Pb2SnSTe2 (P-3m1), Se atom occupying a S lattice site (Se_S), 1 in every 4 substituted | LDA | ΔE_sub 0.2 eV
GaAl5P6 (P31m), Si atom occupying a P lattice site (Si_P) (site 2 of 3), 1 in every 18 substituted | r2SCAN | ΔE_sub 3.1 eV
Nb2ZnAl3 (P63/mmc), Li atom occupying a Zn lattice site (Li_Zn), 1 in every 6 substituted | r2SCAN | ΔE_sub 0.2 eV
InGa7Sb8 (Cm), Bi atom occupying a Sb lattice site (Bi_Sb) (site 8 of 8), 1 in every 24 substituted | SevenNet-0 (machine-learned potential) | ΔE_sub 0.3 eV
In4N3P (P3m1), Sn atom occupying an In lattice site (Sn_In) (site 2 of 4), 1 in every 16 substituted | HSE06 (remark: doubtful: it includes the strain energy of another functional's geometry) | ΔE_sub 0.7 eV
Ru3AuAl4 (Pmmm), Pd atom occupying a Ru lattice site (Pd_Ru) (14-fold site), 1 in every 12 substituted | PET-OMat-S (machine-learned potential) | ΔE_sub -0.3 eV
TiNbMo2 (P4/mmm), Ag atom occupying a Mo lattice site (Ag_Mo), 1 in every 16 substituted | AM05 (remark: doubtful: it includes the strain energy of another functional's geometry) | ΔE_sub 0.4 eV
β-Sr2SiO4 (P21/c), Hf substituting for Sr (8-fold site), 1 in 8 | r2SCAN+D3(BJ) | ΔE_sub 4.7 eV
In2S (R-3m), Tl atom occupying an In lattice site (Tl_In) (3-fold site), 1 in every 16 substituted | r2SCAN+SOC | ΔE_sub 0.2 eV
Mo3ReS6Te2 (P1), I atom occupying a S lattice site (I_S) (site 6 of 6), 1 in every 12 substituted | PET-OMAD-S (machine-learned potential) (remark: doubtful: it includes the strain energy of another functional's geometry) | ΔE_sub 1.5 eV
MgRu2Ge2 (P4/mbm), Pt atom occupying a Ru lattice site (Pt_Ru), 1 in every 12 substituted | r2SCAN | ΔE_sub 0.0 eV
La2Pt4AlSi3 (C222), In substituting for Si (4-fold site), 1 in 9 | r2SCAN | ΔE_sub 0.6 eV
NiAs-type AlP (P63/mmc), Mo substituting for Al, 1 in 24 | BLYP (remark: doubtful: it includes the strain energy of another functional's geometry) | ΔE_sub 0.9 eV
FePd5Au2 (I4/mmm), Mn substituting for Fe, 1 in 4 | PBEsol | ΔE_sub -0.7 eV
orthorhombic LaTaO4, Au atom occupying a Ta lattice site (Au_Ta), 1 in every 4 substituted | optB88-vdW (remark: doubtful: it includes the strain energy of another functional's geometry) | ΔE_sub 12.4 eV
Y5Co2Si (Fmmm), La atom occupying an Y lattice site (La_Y) (5-fold site), 1 in every 20 substituted | r2SCAN (remark: doubtful: it includes the strain energy of another functional's geometry) | ΔE_sub 0.2 eV
rocksalt YN, La atom occupying an Y lattice site (La_Y), 1 in every 27 substituted | r2SCAN+D3(BJ)+SOC (remark: doubtful: it includes the strain energy of another functional's geometry) | ΔE_sub 1.4 eV
wurtz-stannite Cu2ZnSiS4, Ge atom occupying a Si lattice site (Ge_Si), 1 in every 4 substituted | r2SCAN+D3(BJ)-ATM | ΔE_sub 1.0 eV
HgZn2S2Te (P3m1), Se atom occupying a Te lattice site (Se_Te) (next to 4 Zn), 1 in every 8 substituted | r2SCAN+rVV10 | ΔE_sub -0.8 eV
φ-AgIn2 (I4/mcm), Sc atom occupying an Ag lattice site (Sc_Ag), 1 in every 8 substituted | PET-MAD-S 1.6 (machine-learned potential) | ΔE_sub -0.6 eV
TiCu9In2 (R-3m), Pb atom occupying an In lattice site (Pb_In), 1 in every 8 substituted | PET-MAD-S 1.6 (machine-learned potential) | ΔE_sub 0.8 eV
RbBrCl2 (P63/mmc), Se atom occupying a Br lattice site (Se_Br), 1 in every 8 substituted | LDA (remark: doubtful: it includes the strain energy of another functional's geometry) | ΔE_sub 1.6 eV
YGa3 (Pm-3m), Ca substituting for Y, 1 in 8 | PBEsol | ΔE_sub 1.1 eV
RaSrHfSnO6 (F-43m), K atom occupying a Ra lattice site (K_Ra), 1 in every 4 substituted | r2SCAN | ΔE_sub 4.3 eV
AgIn5Te8 (P-42m), Cl atom occupying a Te lattice site (Cl_Te) (next to 3 In), 1 in every 16 substituted | LDA (remark: doubtful: it includes the strain energy of another functional's geometry) | ΔE_sub -0.3 eV
Ge4SeTe3 (Pm), Br atom occupying a Se lattice site (Br_Se), 1 in every 4 substituted | PBEsol | ΔE_sub 0.4 eV
MoFe2Al (Fm-3m), Cr atom occupying a Mo lattice site (Cr_Mo), 1 in every 8 substituted | PET-OMat-S (machine-learned potential) (remark: not the ground state) | ΔE_sub 0.0 eV
Y4As3Te (Pmmm), P atom occupying a Te lattice site (P_Te), 1 in every 4 substituted | LDA (remark: doubtful: it includes the strain energy of another functional's geometry) | ΔE_sub -0.6 eV
La8GeP3Te4 (R-3m), I atom occupying a Te lattice site (I_Te) (site 1 of 2), 1 in every 8 substituted | r2SCAN-L (remark: doubtful: it includes the strain energy of another functional's geometry) | ΔE_sub 0.7 eV
Co2AlSi2 (P-3m1), Au atom occupying a Co lattice site (Au_Co), 1 in every 12 substituted | LDA (remark: doubtful: it includes the strain energy of another functional's geometry) | ΔE_sub 2.1 eV
NaSe2 (I-42d), Te atom occupying a Se lattice site (Te_Se) (4-fold site), 1 in every 32 substituted | r2SCAN | ΔE_sub 0.3 eV
Ca2Cu3Ge (P63/mmc), Ga atom occupying a Ge lattice site (Ga_Ge), 1 in every 6 substituted | r2SCAN+D3(BJ)-ATM | ΔE_sub 0.2 eV